DFT results

DFT-PBEsol run on Nb10Ge7 (niobium germanide) (space group P-31m) finished: formation energy = -0.54 eV per atom
DFT-r2SCAN run on SrCaGa2 intermetallic (space group Amm2) (remark: doubtful: it includes the strain energy of another functional's geometry) finished: formation energy = -0.47 eV per atom
BEEF-vdW run on SrCu (space group R-3m) (remark: doubtful: it includes the strain energy of another functional's geometry) finished: formation energy = -0.13 eV per atom
OFR2 run on Hf3Zn3N (space group Fd-3m) (remark: doubtful: it includes the strain energy of another functional's geometry) finished: formation energy = -0.81 eV per atom
DFT-r2SCAN run on Ga8Sb7P (space group P3m1) finished: formation energy = -0.23 eV per atom
PET-OMat-S+D3(BJ) (machine-learned potential) run on Sb4TeSe5 (space group Cm) finished: formation energy = -0.26 eV per atom
DFT-r2SCAN run on NdCoAsO (space group P4/nmm) finished: formation energy = -1.88 eV per atom
DFT-r2SCAN run on Au4Ag3In2 intermetallic (space group C2/m) finished: formation energy = -0.13 eV per atom
WC run on BaSrLa2Cu2S6 (space group Amm2) (remark: doubtful: it includes the strain energy of another functional's geometry) finished: formation energy = -1.83 eV per atom
DFT-r2SCAN run on V2MoS6 (space group C2/m) (remark: doubtful: it includes the strain energy of another functional's geometry) finished: formation energy = -0.93 eV per atom
HSE06+D3(BJ) run on Zr2TiSe3Te3 (space group Cm) (remark: doubtful: it includes the strain energy of another functional's geometry) finished: formation energy = -1.17 eV per atom
DFT-HSE06 run on Co2WSiGe (space group Cmcm) finished: formation energy = 0.28 eV per atom
DFT-HSE06 run on ZnCd3Si4As8 (space group C2) finished: formation energy = -0.22 eV per atom
GAM run on ScNiAl2 intermetallic (space group Cmcm) (remark: doubtful: it includes the strain energy of another functional's geometry) finished: formation energy = -0.48 eV per atom
DFT-HSE06 run on TiVMoCo intermetallic (space group F-43m) (remark: doubtful: it includes the strain energy of another functional's geometry) finished: formation energy = -0.08 eV per atom
SCAN run on NbSn2PtTe2Se6 (space group P-1) (remark: doubtful: it includes the strain energy of another functional's geometry) finished: formation energy = -0.40 eV per atom